Simulation summary

CoAg2F5 (Pbam); r2SCAN+U+rVV10; bare plasma frequency ωpl: 0.95 eV; Fermi-surface rms average of vF: 0.79 ×10⁵ m/s; ρλ: 49.4 ×10⁻¹⁶ Ω m²; smallest principal plasma frequency: 0.42 eV; Drude plasma energy (maximum over directions): 1.38 eV; product of bulk resistivity and mean free path (ρ0λ) along the optimal axis: 25.6 ×10⁻¹⁶ Ω m²
SrYBi2 (R-3m); r2SCAN+rVV10; bare plasma frequency ωpl: 3.16 eV; Fermi-surface rms average of vF: 4.75 ×10⁵ m/s; ρλ: 25.4 ×10⁻¹⁶ Ω m²; smallest principal plasma frequency: 2.46 eV; Drude plasma energy (maximum over directions): 3.46 eV; product of bulk resistivity and mean free path (ρ0λ) along the optimal axis: 21.0 ×10⁻¹⁶ Ω m²
Ba7Ge3N2 (Cmmm); r2SCAN; bare plasma frequency ωpl: 1.11 eV; Fermi-surface rms average of vF: 3.17 ×10⁵ m/s; ρλ: 134 ×10⁻¹⁶ Ω m²; smallest principal plasma frequency: 0.63 eV; Drude plasma energy (maximum over directions): 1.33 eV; product of bulk resistivity and mean free path (ρ0λ) along the optimal axis: 98.3 ×10⁻¹⁶ Ω m²
Pb2InGeS5 (Cmc21); r2SCAN; bare plasma frequency ωpl: 2.04 eV; Fermi-surface rms average of vF: 5.47 ×10⁵ m/s; ρλ: 81.6 ×10⁻¹⁶ Ω m²; smallest principal plasma frequency: 0.69 eV; Drude plasma energy (maximum over directions): 3.36 eV; product of bulk resistivity and mean free path (ρ0λ) along the optimal axis: 34.9 ×10⁻¹⁶ Ω m²
Zr2TiNi3PdAs4 (Pm); r2SCAN; bare plasma frequency ωpl: 1.02 eV; Fermi-surface rms average of vF: 1.96 ×10⁵ m/s; ρλ: 103 ×10⁻¹⁶ Ω m²; smallest principal plasma frequency: 0.86 eV; Drude plasma energy (maximum over directions): 1.10 eV; product of bulk resistivity and mean free path (ρ0λ) along the optimal axis: 89.2 ×10⁻¹⁶ Ω m²
InNi2Zr2 (Cmmm); r2SCAN; bare plasma frequency ωpl: 4.33 eV; Fermi-surface rms average of vF: 4.47 ×10⁵ m/s; ρλ: 12.5 ×10⁻¹⁶ Ω m²; smallest principal plasma frequency: 2.98 eV; Drude plasma energy (maximum over directions): 5.52 eV; product of bulk resistivity and mean free path (ρ0λ) along the optimal axis: 8.01 ×10⁻¹⁶ Ω m²
AgPd8Sr3 (R3m); r2SCAN; bare plasma frequency ωpl: 3.06 eV; Fermi-surface rms average of vF: 3.56 ×10⁵ m/s; ρλ: 19.8 ×10⁻¹⁶ Ω m²; smallest principal plasma frequency: 2.71 eV; Drude plasma energy (maximum over directions): 3.22 eV; product of bulk resistivity and mean free path (ρ0λ) along the optimal axis: 18.5 ×10⁻¹⁶ Ω m²
Al6MnTa6 (R-3m); r2SCAN; bare plasma frequency ωpl: 2.21 eV; Fermi-surface rms average of vF: 2.92 ×10⁵ m/s; ρλ: 31.5 ×10⁻¹⁶ Ω m²; smallest principal plasma frequency: 1.77 eV; Drude plasma energy (maximum over directions): 2.40 eV; product of bulk resistivity and mean free path (ρ0λ) along the optimal axis: 26.9 ×10⁻¹⁶ Ω m²
Mn6ScCa2Si6 (I4/mmm); r2SCAN; bare plasma frequency ωpl: 1.72 eV; Fermi-surface rms average of vF: 1.85 ×10⁵ m/s; ρλ: 33.4 ×10⁻¹⁶ Ω m²; smallest principal plasma frequency: 1.20 eV; Drude plasma energy (maximum over directions): 1.92 eV; product of bulk resistivity and mean free path (ρ0λ) along the optimal axis: 26.9 ×10⁻¹⁶ Ω m²
Ga4Ti5 (P63/mcm); r2SCAN; bare plasma frequency ωpl: 2.45 eV; Fermi-surface rms average of vF: 2.10 ×10⁵ m/s; ρλ: 18.7 ×10⁻¹⁶ Ω m²; smallest principal plasma frequency: 1.75 eV; Drude plasma energy (maximum over directions): 3.46 eV; product of bulk resistivity and mean free path (ρ0λ) along the optimal axis: 10.1 ×10⁻¹⁶ Ω m²
ZrVCr (Imma); r2SCAN; bare plasma frequency ωpl: 2.98 eV; Fermi-surface rms average of vF: 2.15 ×10⁵ m/s; ρλ: 13.1 ×10⁻¹⁶ Ω m²; smallest principal plasma frequency: 2.86 eV; Drude plasma energy (maximum over directions): 3.09 eV; product of bulk resistivity and mean free path (ρ0λ) along the optimal axis: 12.3 ×10⁻¹⁶ Ω m²
GaPd2Ba2 (Immm); r2SCAN; bare plasma frequency ωpl: 3.17 eV; Fermi-surface rms average of vF: 4.10 ×10⁵ m/s; ρλ: 23.3 ×10⁻¹⁶ Ω m²; smallest principal plasma frequency: 1.78 eV; Drude plasma energy (maximum over directions): 4.18 eV; product of bulk resistivity and mean free path (ρ0λ) along the optimal axis: 15.6 ×10⁻¹⁶ Ω m²
PtCo2CaSi2 (Imma); r2SCAN; bare plasma frequency ωpl: 2.65 eV; Fermi-surface rms average of vF: 4.89 ×10⁵ m/s; ρλ: 35.9 ×10⁻¹⁶ Ω m²; smallest principal plasma frequency: 2.08 eV; Drude plasma energy (maximum over directions): 3.32 eV; product of bulk resistivity and mean free path (ρ0λ) along the optimal axis: 24.8 ×10⁻¹⁶ Ω m²
Bi2ZnTi9 (P4/mmm); r2SCAN; bare plasma frequency ωpl: 1.38 eV; Fermi-surface rms average of vF: 1.28 ×10⁵ m/s; ρλ: 35.8 ×10⁻¹⁶ Ω m²; smallest principal plasma frequency: 1.17 eV; Drude plasma energy (maximum over directions): 1.47 eV; product of bulk resistivity and mean free path (ρ0λ) along the optimal axis: 32.1 ×10⁻¹⁶ Ω m²
IrBaGe2 (Cmcm); r2SCAN; bare plasma frequency ωpl: 4.00 eV; Fermi-surface rms average of vF: 6.08 ×10⁵ m/s; ρλ: 19.6 ×10⁻¹⁶ Ω m²; smallest principal plasma frequency: 2.47 eV; Drude plasma energy (maximum over directions): 5.14 eV; product of bulk resistivity and mean free path (ρ0λ) along the optimal axis: 12.1 ×10⁻¹⁶ Ω m²
RhNbTa2 (P42/mmc); r2SCAN; bare plasma frequency ωpl: 3.79 eV; Fermi-surface rms average of vF: 4.69 ×10⁵ m/s; ρλ: 16.7 ×10⁻¹⁶ Ω m²; smallest principal plasma frequency: 3.70 eV; Drude plasma energy (maximum over directions): 3.83 eV; product of bulk resistivity and mean free path (ρ0λ) along the optimal axis: 15.9 ×10⁻¹⁶ Ω m²
OsAgAc2O8 (P-1); r2SCAN; bare plasma frequency ωpl: 2.00 eV; Fermi-surface rms average of vF: 3.36 ×10⁵ m/s; ρλ: 44.1 ×10⁻¹⁶ Ω m²; smallest principal plasma frequency: 0.83 eV; Drude plasma energy (maximum over directions): 3.26 eV; product of bulk resistivity and mean free path (ρ0λ) along the optimal axis: 17.6 ×10⁻¹⁶ Ω m²
Ta3Mo2Cr (Cmmm); r2SCAN; bare plasma frequency ωpl: 4.11 eV; Fermi-surface rms average of vF: 3.91 ×10⁵ m/s; ρλ: 12.9 ×10⁻¹⁶ Ω m²; smallest principal plasma frequency: 3.52 eV; Drude plasma energy (maximum over directions): 4.96 eV; product of bulk resistivity and mean free path (ρ0λ) along the optimal axis: 9.11 ×10⁻¹⁶ Ω m²
Mo2VSi6 (C222); r2SCAN; bare plasma frequency ωpl: 1.93 eV; Fermi-surface rms average of vF: 2.76 ×10⁵ m/s; ρλ: 38.8 ×10⁻¹⁶ Ω m²; smallest principal plasma frequency: 1.48 eV; Drude plasma energy (maximum over directions): 2.56 eV; product of bulk resistivity and mean free path (ρ0λ) along the optimal axis: 22.4 ×10⁻¹⁶ Ω m²
ZnLa3Ge3 (Imm2); r2SCAN; bare plasma frequency ωpl: 1.69 eV; Fermi-surface rms average of vF: 2.48 ×10⁵ m/s; ρλ: 47.1 ×10⁻¹⁶ Ω m²; smallest principal plasma frequency: 0.59 eV; Drude plasma energy (maximum over directions): 2.64 eV; product of bulk resistivity and mean free path (ρ0λ) along the optimal axis: 20.9 ×10⁻¹⁶ Ω m²
Al8Fe4Eu (I4/mmm); r2SCAN; bare plasma frequency ωpl: 3.69 eV; Fermi-surface rms average of vF: 3.69 ×10⁵ m/s; ρλ: 16.1 ×10⁻¹⁶ Ω m²; smallest principal plasma frequency: 2.98 eV; Drude plasma energy (maximum over directions): 3.99 eV; product of bulk resistivity and mean free path (ρ0λ) along the optimal axis: 14.0 ×10⁻¹⁶ Ω m²
AuPdCa2As2 (P-6m2); r2SCAN; bare plasma frequency ωpl: 3.88 eV; Fermi-surface rms average of vF: 7.72 ×10⁵ m/s; ρλ: 26.7 ×10⁻¹⁶ Ω m²; smallest principal plasma frequency: 0.44 eV; Drude plasma energy (maximum over directions): 4.74 eV; product of bulk resistivity and mean free path (ρ0λ) along the optimal axis: 18.1 ×10⁻¹⁶ Ω m²
RhReHf2 (Fm-3m); r2SCAN; bare plasma frequency ωpl: 2.98 eV; Fermi-surface rms average of vF: 5.40 ×10⁵ m/s; ρλ: 31.7 ×10⁻¹⁶ Ω m²
Nb2W4Si5 (Ibam); r2SCAN; bare plasma frequency ωpl: 2.91 eV; Fermi-surface rms average of vF: 2.90 ×10⁵ m/s; ρλ: 18.0 ×10⁻¹⁶ Ω m²; smallest principal plasma frequency: 1.94 eV; Drude plasma energy (maximum over directions): 3.72 eV; product of bulk resistivity and mean free path (ρ0λ) along the optimal axis: 11.9 ×10⁻¹⁶ Ω m²